Computed values

crystal  space group  system  theory  remark  result
HfNbSnO6  Imm2  -  optB88-vdW+U  -  DOS near E_F (about ±0.2 eV) 0.146 states/eV per atom
CuSe  P4/nmm  -  r²SCAN+D3(BJ)  -  DOS near E_F (about ±0.2 eV) 0.684 states/eV per atom
LiCaSn2  F-43m  -  DFT (LDA)  -  DOS near E_F (about ±0.2 eV) 0.458 states/eV per atom; Fermi-surface average of v_F 5.611 10⁵ m/s
AuCuSn2  P-3m1  -  revPBE+D3(BJ)  doubtful: the k-mesh, or the interpolation on it, may be too coarse  DOS near E_F (about ±0.2 eV) 0.315 states/eV per atom; Fermi-surface average of v_F 11.44 10⁵ m/s
TiNbC2  R-3m  -  DFT (r2SCAN)  -  DOS near E_F (about ±0.2 eV) 0.305 states/eV per atom; Fermi-surface average of v_F 6.452 10⁵ m/s
Co2YSi2  I4/mmm  -  DFT (PBEsol)  -  DOS near E_F (about ±0.2 eV) 0.583 states/eV per atom
Sc2Hf5ZrN2  Amm2  (100)-plane biaxial strain: -2.25%  DFT (PBE)  -  DOS near E_F (about ±0.2 eV) 0.665 states/eV per atom; strain energy E_s 16.16 meV per atom; avg. in-plane stress (+ = tension) -6.401 GPa
PtPdNi2Si4  Pm  -  DFT (r2SCAN)  -  DOS near E_F (about ±0.2 eV) 0.226 states/eV per atom
PtPd2NiGe2  P-4m2  -  DFT (PBEsol)  -  DOS near E_F (about ±0.2 eV) 0.170 states/eV per atom
HfRuSi4  Amm2  pressure: 4 GPa  BLYP  doubtful  DOS near E_F (about ±0.2 eV) 0.125 states/eV per atom
ThY  Pm-3m  -  PBEsol+U  -  DOS near E_F (about ±0.2 eV) 1.548 states/eV per atom; Fermi-surface average of v_F 3.531 10⁵ m/s
rock-salt HfN  Fm-3m  -  revPBE  -  DOS near E_F (about ±0.2 eV) 0.299 states/eV per atom; Fermi-surface average of v_F 11.00 10⁵ m/s